Calculated properties

According to LDA, rhombohedral MnV2RuO6 (manganese vanadium ruthenium oxide) (R3) has a calculated band gap of 0.0 eV.